Computed values

- orthorhombic Al2Co4NbTi in No. 25, [001] axis strained uniaxially by -2%: DFT (PBEsol) longest Ti bond length in the first coordination shell 2.726 Å, avg. transverse strain ε_T 0.827 %
- monoclinic N6SnTi5 in No. 12, +4.5% equibiaxial strain in (001): DFT (PBE) longest Ti bond length in the first coordination shell 2.332 Å, strain component in the direction normal to (001) -3.267 %
- Ti3Sn in Cmcm: DFT (r2SCAN) longest Ti bond length in the first coordination shell 3.058 Å
- orthorhombic Al12NbTa2Ti in No. 47: DFT (PBE) longest Ti bond length in the first coordination shell 2.884 Å
- orthorhombic NbTi5 in No. 47, +2.4% equibiaxial strain in (010): DFT (PBE) longest Ti bond length in the first coordination shell 3.134 Å, strain component in the direction normal to (010) -4.259 %
- monoclinic Al2CuTi3 in No. 10, -1% equibiaxial strain in (001): DFT (PBE) longest Ti bond length in the first coordination shell 2.832 Å, strain component in the direction normal to (001) 0.680 %
- TiV2NbO8 in Immm: DFT (PBEsol) longest Ti bond length in the first coordination shell 1.968 Å
- tetragonal O6PbSrTi2 in No. 107: DFT (PBEsol) (remark: doubtful) longest Ti bond length in the first coordination shell 2.170 Å
- orthorhombic Si4TiZr in No. 22: DFT (PBEsol) longest Ti bond length in the first coordination shell 2.882 Å
- monoclinic HfO8Ti3 in No. 12, [001] axis strained uniaxially by -0.8%: DFT (PBE) longest Ti bond length in the first coordination shell 2.039 Å, avg. transverse strain ε_T 0.289 %
- TaWTi2Si4 in Pmm2: DFT (PBEsol) longest Ti bond length in the first coordination shell 3.005 Å
- orthorhombic O9Pb3Ti2Zr in No. 25, -1% equibiaxial strain in (001): DFT (r2SCAN) longest Ti bond length in the first coordination shell 2.013 Å, strain component in the direction normal to (001) 2.185 %
- TiAl2 in Cmmm: DFT (PBE) longest Ti bond length in the first coordination shell 3.015 Å
- orthorhombic HfN4TiZr2 in No. 25, [100] axis strained uniaxially by +1.5%: DFT (PBE) longest Ti bond length in the first coordination shell 2.253 Å, avg. transverse strain ε_T -0.395 %
- Zr2TiN3 in P21/m, +2% biaxial strain in the (010) plane: DFT (PBEsol) longest Ti bond length in the first coordination shell 2.272 Å, strain component in the direction normal to (010) -1.345 %
- monoclinic N5NbTi2Zr2 in No. 12, -3% equibiaxial strain in (001): DFT (r2SCAN) longest Ti bond length in the first coordination shell 2.176 Å, strain component in the direction normal to (001) 2.219 %
- orthorhombic Ba3O9Ti2Zr in No. 25: DFT (PBEsol) longest Ti bond length in the first coordination shell 2.033 Å
- orthorhombic Hf3O8Ti in No. 71: DFT (PBEsol) longest Ti bond length in the first coordination shell 2.009 Å
- orthorhombic O6Si2Ti in No. 21, +1.5% equibiaxial strain in (001): DFT (PBEsol) longest Ti bond length in the first coordination shell 1.805 Å, strain component in the direction normal to (001) -1.890 %
- baddeleyite O2Ti, under 16 GPa pressure: DFT (PBEsol) longest Ti bond length in the first coordination shell 2.048 Å, (V − V_0)/V_0 -7.424 %
- orthorhombic BaO6SrTiZr in No. 47: DFT (PBE) longest Ti bond length in the first coordination shell 2.060 Å
- Ti3VSi4 in Pm, at 10 GPa: DFT (PBEsol) longest Ti bond length in the first coordination shell 2.679 Å, (V − V_0)/V_0 -5.378 %
- orthorhombic NbO4Ti in No. 65: DFT (PBEsol) longest Ti bond length in the first coordination shell 1.988 Å
- orthorhombic NbSi4Ti in No. 22: DFT (PBEsol) longest Ti bond length in the first coordination shell 3.206 Å
- Ti2V2Si3Ge in Pm, -2.4% uniaxial strain along [100]: DFT (r2SCAN) longest Ti bond length in the first coordination shell 2.782 Å, avg. transverse strain ε_T 0.643 %
- C54 Si2Ti: DFT (PBEsol) longest Ti bond length in the first coordination shell 2.754 Å
- monoclinic Ba2F6OTi in No. 9, [010] axis strained uniaxially by +3%: DFT (PBEsol) longest Ti bond length in the first coordination shell 2.037 Å, avg. transverse strain ε_T -0.971 %
- orthorhombic BiO7Ti8 in No. 65, -1.2% equibiaxial strain in (001): DFT (PBE) longest Ti bond length in the first coordination shell 2.088 Å, strain component in the direction normal to (001) 0.800 %
- monoclinic Al2Ni3Ti3 in No. 6, [001] axis strained uniaxially by +2%: DFT (PBEsol) longest Ti bond length in the first coordination shell 3.109 Å, avg. transverse strain ε_T -0.543 %
- monoclinic Ca2O6PtTi in No. 12, +0.5% equibiaxial strain in (010): DFT (PBEsol) longest Ti bond length in the first coordination shell 2.013 Å, strain component in the direction normal to (010) -0.206 %
- Ti3VO8 in Cm, +1% biaxial strain in the (001) plane: DFT (PBE) longest Ti bond length in the first coordination shell 2.166 Å, strain component in the direction normal to (001) -0.850 %
- monoclinic Sn2Te8TiZr in No. 10, +1.6% equibiaxial strain in (100): PBE+D3(BJ) longest Ti bond length in the first coordination shell 2.792 Å, strain component in the direction normal to (100) -1.108 %